DFT results

## MoSi3 (Pmma, orthorhombic)
r2SCAN meta-GGA results
volume: 14.9 Å³ per atom

## MnAl4 (Cmcm, orthorhombic)
r2SCAN meta-GGA results
density: 3.66 g/cm³
energy above competing phases: 35 meV/atom
cohesive energy: 3.67 eV/atom
states at Fermi level: 0.32 per eV per atom
experiment: MnAl4 (phase not stated): density 3.624 g/cm³ (X-ray)

## AgZnAs (F-43m, cubic)
r2SCAN+rVV10 results
net magnetic moment: 0.00 μB per atom

## V2Fe4BeSi (P4/mmm, tetragonal), double counting: fixed, bands: pbesol, kelvin: 600
PBEsol+DMFT at 600 K with a fixed double counting, paramagnetic results
paramagnet's gap by DMFT: 0.0 eV
paramagnet's largest lasting local moment along one axis by DMFT: 0.07 μB
largest instantaneous local moment along one axis by DMFT: 1.74 μB

## Li2MnC2O7F (P-1, triclinic)
r2SCAN+U results
volume: 9.9 Å³ per atom

## Ca3LaMnBi5 (Pmm2)
r2SCAN meta-GGA results
volume: 32.3 Å³ per atom

## MgFe3O4 (Pmn21)
r2SCAN+U results
density: 4.55 g/cm³
energy above competing phases: 53 meV/atom

## YBiO4 (P2/c, monoclinic), non-spin-polarized
r2SCAN+U+rVV10 results
calculated least direct gap: 1.26 eV

## Y2ZrGeSe6 (R-3m, rhombohedral)
r2SCAN+rVV10 results
formation energy: -1.51 eV per atom

## Sm2Nb2O7 (R3m, rhombohedral)
r2SCAN meta-GGA results
volume: 12.8 Å³ per atom

## Hf5TiC5 (C2/m, monoclinic)
r2SCAN meta-GGA results
shear modulus: 156 GPa
Young's modulus: 378 GPa

## perovskite BaZrS3
r2SCAN meta-GGA results
calculated least direct gap: 1.08 eV
experiment: band gap 1.73 eV (perovskite, direct, UV-Vis and photoluminescence)